{"formula": "β-Si3N4(0001) surface terminated with 6.0 NH2 and 6.0 NH per nm²", "case": "band of the Si-N stretch of NH2 bonded to Ru and Si (mixed with the motion of the slab's own bonds; one mode per cell) at the reacting site after the step Ru(dmbd)(CO)3 → Ru(dmbd)(CO)2* + CO (dmbd = 2,3-dimethylbutadiene), computational cell 1.5 nm² in area", "xc": "r2SCAN+rVV10", "remark": "not checked against measurements; the product may have lower forms", "absolute IR intensity A per cell (E-field perpendicular to the surface) [km/mol]": 40}
{"formula": "otherwise hydrogen-saturated 2×1 silicon (001) surface", "case": "band of the Ge-H stretch of GeH bonded to Ge and two Si (one mode per cell) at the reacting site after the step Ge2H6(g) → Ge2H5* + H* (at the two atoms of one dimer (bare Ge and bare Ge)), computational cell 2.4 nm² in area", "xc": "rev-vdW-DF2", "remark": "not checked against measurements; the product may have lower forms", "absolute IR intensity A per cell (E-field perpendicular to the surface) [km/mol]": 17}
{"formula": "a-InGaZnO4 with 6.9 surface OH sites per nm²", "case": "band of the rock of CH2 bonded to C and N (mixed with the rock of CH3 bonded to C; the higher in wavenumber of 2 such; one mode per cell) at the reacting site before the step O-SiH2(NEt2)* + H2O → O-SiH2(OH)* + HNEt2 (earlier: SiH2(NEt2)2 binds at O-H and loses NEt2 as HNEt2), computational cell 1.2 nm² in area", "xc": "PBEsol", "remark": "not checked against measurements; one small patch, and a learned potential made the glass; rough, from few k-points", "sum of the two in-plane components of the infrared intensity per cell [km/mol]": 89}
{"formula": "Q³ α-cristobalite SiO2(101) surface (4.9 SiOH nm⁻²)", "case": "band of the symmetric Mo-Cl stretch of Cl bonded to Mo (one mode per cell) at the reacting site before the step O-MoCl4* + N2H4 → O-MoCl3(NHNH2)* + HCl (earlier: MoCl5 binds at O-H and loses Cl as HCl), computational cell 1.6 nm² in area", "xc": "rev-vdW-DF2", "remark": "not checked against measurements", "absolute IR intensity A per cell (E-field perpendicular to the surface) [km/mol]": 14}
{"formula": "Si0.5Ge0.5(100)-(2×1), with one H on each dimer atom", "case": "band of the symmetric C-H stretch of CH3 bonded to C (3 modes per cell) at the reacting site after the step Si-H* + Hf(NEtMe)4 → Si-Hf(NEtMe)3* + HNEtMe, 1.2 nm² cell", "xc": "PBEsol", "remark": "not checked against measurements; one random arrangement of the alloy; the product may have lower forms; rough, from few k-points", "sum of the two in-plane components of the infrared intensity per cell [km/mol]": 97}
{"formula": "Ge(001)-(2×1) with its outermost layer of Si, otherwise H-terminated", "case": "band of the bend of SiH bonded to two Ge (the higher in wavenumber of 2 such; one mode per cell) at the reacting site after the step Cl* + H* → HCl(g) (with both atoms from the first of two neighbouring top atoms that aren't dimerised (SiH-Cl and SiH-H); each site atom also has an outer H), computational cell 2.6 nm² in area", "xc": "r2SCAN+rVV10", "remark": "not checked against measurements; the product may have lower forms", "absolute IR intensity A per cell (E-field perpendicular to the surface) [km/mol]": 0.0}
{"formula": "hydroxylated monoclinic HfO2(-111), with 2.3 terminal OH and 2.3 bridging OH per nm²", "case": "band of the C-F stretch of CF bonded to C and two F (one mode per cell) at the reacting site after the step OH* + CF3COOH → O2CCF3* + H2O, 1.3 nm² cell", "xc": "r2SCAN+rVV10", "remark": "not checked against measurements; the product may have lower forms", "absolute IR intensity A per cell (E-field perpendicular to the surface) [km/mol]": 120}
{"formula": "TiN(111) terminated by a full O layer in the next N positions, with H bound to one O in three", "case": "band of the Si-O stretch of O bonded to Si and three Ti (mixed with the symmetric Ti-O stretch of O bonded to Si and three Ti; one mode per cell) at the reacting site after the step O-H* + SiMe3(NMe2) → O-SiMe3* + HNMe2, computational cell 0.9 nm² in area", "xc": "rev-vdW-DF2", "remark": "not checked against measurements; an idealized termination; the product may have lower forms", "absolute IR intensity A per cell (E-field perpendicular to the surface) [km/mol]": 98}
{"formula": "clean Ir(111)", "case": "band of the Ir-C stretch of CH3 bonded to Ir (one mode per cell) at the reacting site before the step Me* → CH2* + H* (earlier: Me is adsorbed alone), computational cell 1.0 nm² in area", "xc": "PBEsol", "remark": "not checked against measurements", "absolute IR intensity A per cell (E-field perpendicular to the surface) [km/mol]": 0.0}
{"formula": "clean Ru(0001)", "case": "band of the skeletal bend at CH bonded to two C and N (mixed with the rock of CH3 bonded to C; Ru-N stretch of N bonded to two C and Ru; the highest in wavenumber of 3 such; one mode per cell) at the reacting site after the step SiH3(NiPr2) → SiH3* + NiPr2*, computational cell 1.0 nm² in area", "xc": "PBEsol", "remark": "not checked against measurements; the product may have lower forms", "absolute IR intensity A per cell (E-field perpendicular to the surface) [km/mol]": 0.8}
{"formula": "hydroxyl-covered (0001) facet of hexagonal-phase La2O3 (10.0 OH/nm²)", "case": "band of the bend of OH bonded to two La and Mo (mixed with the Mo-O stretch of O bonded to La and Mo; the higher in wavenumber of 2 such; one mode per cell) at the reacting site after the step O-H* + MoO2Cl2 → O-MoO2Cl* + HCl, computational cell 1.2 nm² in area", "xc": "r2SCAN+rVV10", "remark": "not checked against measurements; one of several forms of this termination; the product may have lower forms", "absolute IR intensity A per cell (E-field perpendicular to the surface) [km/mol]": 12}
{"formula": "hydroxylated α-Al2O3(0001) surface with 15.3 bridging OH groups per nm²", "case": "band of the antisymmetric C-H stretch of CH2 bonded to two C (mixed with the symmetric C-H stretch of CH3 bonded to C; one mode per cell) at the reacting site after the step O-H* + Ru(EtCp)2 → O-Ru(EtCp)* + EtCpH, computational cell 1.4 nm² in area", "xc": "r2SCAN+rVV10", "remark": "not checked against measurements; the product may have lower forms", "absolute IR intensity A per cell (E-field perpendicular to the surface) [km/mol]": 11}
{"formula": "AlN(10-10) fully covered with Al–OH and N–H groups (one adsorbate per top-layer Al or N)", "case": "band of the Al-O stretch of O bonded to Al and Hf (mixed with the Hf-O stretch of O bonded to Al and Hf; one mode per cell) at the reacting site after the step O-H* + Hf(NMe2)4 → O-Hf(NMe2)3* + HNMe2, computational cell 0.9 nm² in area", "xc": "rev-vdW-DF2", "remark": "not checked against measurements; the product may have lower forms", "absolute IR intensity A per cell (E-field perpendicular to the surface) [km/mol]": 180}
{"formula": "clean Co(0001)", "case": "band of the C-C stretch of CH bonded to two C (the 2nd highest in wavenumber of 4 such; one mode per cell) at the reacting site after the step aniline → NHPh* + H* (aniline dissociates at a bond to H), computational cell 0.8 nm² in area", "xc": "rev-vdW-DF2", "remark": "not checked against measurements; the product may have lower forms", "absolute IR intensity A per cell (E-field perpendicular to the surface) [km/mol]": 0.0}
{"formula": "clean Mo(110)", "case": "band of the in-plane vibration of H bonded to three Mo (the lower in wavenumber of 2 such; one mode per cell) at the reacting site after the step C5H5* → C5H4* + H* (earlier: Cp is adsorbed alone), computational cell 1.1 nm² in area", "xc": "PBEsol", "remark": "not checked against measurements; the product may have lower forms", "absolute IR intensity A per cell (E-field perpendicular to the surface) [km/mol]": 0.1}
{"formula": "OH-terminated 4H-SiC(0001) (one OH per surface Si atom)", "case": "band of the bend of OH bonded to Si (9 modes per cell) at the reacting site before the step O-H* + MoO2Cl2 → O-MoO2Cl* + HCl, computational cell 1.0 nm² in area", "xc": "PBEsol", "remark": "not checked against measurements; an idealized termination; rough, from few k-points", "sum of the two in-plane components of the infrared intensity per cell [km/mol]": 1500}
{"formula": "H-covered Al0.25Ga0.75N(0001)", "case": "band of the Ga-H stretch of GaH bonded to three N (2 modes per cell) at the reacting site before the step H* + H* → H2(g) (at two neighbouring top atoms (Ga-H and Ga-H); with H on three top atoms in four), computational cell 1.0 nm² in area", "xc": "rev-vdW-DF2", "remark": "not checked against measurements", "absolute IR intensity A per cell (E-field perpendicular to the surface) [km/mol]": 44}